First-principles data

Compound	Symmetry	System	Theory	Remark	Result
RbReO4	I41/a	Mo substituting for Re, 1 in 8	DFT (r2SCAN)	-	lattice constant a 5.896 Å; lattice constant c 12.97 Å; mean distance from the doped site to its 4 nearest neighbours 1.772 Å; change in volume per atom 0.074 %
YCoSi	P4/nmm	(100) surface, 7.8 Å film	DFT (r2SCAN)	-	surface energy 1.68 J/m2
monoclinic Sn2GeSi2	C2/m	(001) surface plane, film thickness: 11.5 Å, termination: H	hybrid DFT (HSE06)	-	electron affinity 3.73 eV
tetragonal ZrCuGe	I4/mmm	Si substitutional on Ge, 1 out of 10	N12	-	density of states within about 0.4 eV of the Fermi level 0.339 states/eV per atom
hexagonal La5Pb3Sb	P63/mcm	-	HSE03	-	density of states within about 0.4 eV of the Fermi level 0.592 states/eV per atom
tetragonal Cu2PdCo4Ni	P4/mmm	-	DFT (r2SCAN)	-	density of states within about 0.4 eV of the Fermi level 0.839 states/eV per atom; spin polarisation near the Fermi level -69.71 %; largest spin moment on one atom 2.015 μB
tetragonal CuCr5Se8	I-4m2	Zn substitutional on Cr (4-fold site), 1 out of 10	DFT (r2SCAN)	-	substitution energy -0.41 eV
monoclinic Pd3Au4Cu	C2/m	(010) surface plane, thickness t = 6.0 Å	DFT (r2SCAN)	-	work function 5.28 eV
Sr2SiCN4	C2/m	Sb substituting for Si, 1 in 4	DFT (PBEsol)	-	calculated widest gap near the Fermi level 1.116 eV; calculated gap between filled and empty levels 0.212 eV
nickel orthosilicate spinel	-	Re substitutional on Si, 1 out of 8	hybrid DFT (HSE06)	doubtful: the cells may be in different spin or electronic states, so their differences needn't come from the stated change	calculated widest gap near the Fermi level 1.750 eV; calculated gap between filled and empty levels 0.891 eV
trigonal Co2AlGe2	P-3m1	neutral N at an interstitial site, calculated in a cell of 30 atoms	BEEF-vdW	doubtful: the average over energy may be far from the value at the Fermi level itself, and can even change the other way	density of states within about 0.4 eV of the Fermi level 0.372 states/eV per atom
Al2CO	I-42d	-	SevenNet-l3i5+D3(BJ) (machine-learned potential)	-	lowest optical phonon at the zone centre (negative if imaginary) 255.0 cm⁻¹
orthorhombic AgCNS	Pnnm	Hg substitutional on Ag, 1 out of 8	DFT-LDA	doubtful: it includes the strain energy of another functional's geometry	substitution energy 1.18 eV
orthorhombic Ag2Cu	Fmmm	(001) surface plane, thickness t = 16.4 Å	DFT (r2SCAN)	-	surface energy 1.03 J/m2
triclinic Be2GeSiAsP3	P1	-	DFT (r2SCAN)	-	hole mass (harmonic mean over directions) 0.274 m_e; shear modulus (Hill average) 70.15 GPa; Young's modulus (Hill average) 167.7 GPa; energy of mixing from Be2GeSiP4 and Be2GeSiAs4 in the I-4 structure 4.252 meV/atom; Poisson's ratio (Hill average) 0.195; longitudinal speed of sound in a polycrystal 7.404 km/s
orthorhombic KPbF2Br	Cmcm	(110) surface plane, thickness t = 10.8 Å	revTPSS	doubtful: it includes the strain energy of another functional's geometry	surface energy 0.21 J/m2
trigonal PbB2O3F2	P31m	2D slab, 1 layer thick	HSEsol	-	calculated band gap 5.23 eV
NbWMo2	Immm	-	PET-OMAD-S (machine-learned potential)	-	lowest optical phonon at the zone centre (negative if imaginary) 158.6 cm⁻¹
trigonal Y3PBi2	P-3m1	neutral antisite P on the Bi sublattice, 24-atom supercell, referenced to the pure elements	DFT (PBEsol)	-	defect formation energy -1.02 eV
orthorhombic RuCoAl	Cmcm	(001) surface plane, thickness t = 8.5 Å	DFT-LDA	-	net moment 0.57 μB/atom
trigonal SrSn2Te3	P-3m1	(11-20) surface plane, thickness t = 9.0 Å	PET-OMat-S (machine-learned potential)	-	surface energy 0.25 J/m2
hexagonal Ta3AsP2	P-6m2	-	hybrid DFT (HSE06)	-	density of states within about 0.4 eV of the Fermi level 0.122 states/eV per atom
Hf11WO3	P1	close pair	DFT (r2SCAN)	doubtful: it includes the strain energy of another functional's geometry	interaction energy of the pair (negative for attraction) -0.626 eV
trigonal NbWSi3C5	P3m1	neutral missing C atom (site 4 of 5), 40-atom supercell, referenced to the pure elements	DFT (r2SCAN)	-	defect formation energy 0.33 eV
orthorhombic LaPtSi2	Cmcm	-	PET-MAD-S 1.6 (machine-learned potential)	-	shear modulus (Hill average) 50.44 GPa; Young's modulus (Hill average) 129.5 GPa; Poisson's ratio (Hill average) 0.283; longitudinal speed of sound in a polycrystal 4.505 km/s; transverse speed of sound in a polycrystal 2.476 km/s; elastic Debye temperature 304.3 K
2H-YCuO2	-	Li substitutional on Cu, 1 out of 8	DFT (PBEsol)	-	substitution energy -2.01 eV
trigonal La2Pd6Zn	P-3m1	neutral missing La atom, 27-atom supercell, referenced to the pure elements	SOGGA11	doubtful: it includes the strain energy of another functional's geometry	defect formation energy 4.78 eV
hexagonal lanthanum oxysulfide	-	(11-20) surface plane, thickness t = 4.0 Å	DFT-LDA	-	ionization energy 4.76 eV
orthorhombic Sc3SeS2	Immm	(100) surface plane, thickness t = 3.7 Å	DFT (r2SCAN)	-	work function 3.04 eV
BaSrBi4O8	Cm	-	DFT-LDA	doubtful	hole mass (harmonic mean over directions) 2.304 m_e
trigonal Mg3Y3Pt2Al	P31m	neutral missing Pt atom, 54-atom supercell, referenced to the pure elements	DFT (r2SCAN)	-	defect formation energy 3.11 eV
Sr4Mg4GaSiSn2	Pm	-	PET-OMAD-S (machine-learned potential)	-	shear modulus (Hill average) 23.53 GPa; Young's modulus (Hill average) 57.71 GPa; highest zone-centre vibration of the computed cell 250.7 cm⁻¹; energy of mixing from Sr2Mg2SiSn and Sr2Mg2GaSn in the P21/m structure 2.272 meV/atom; Poisson's ratio (Hill average) 0.226; longitudinal speed of sound in a polycrystal 4.125 km/s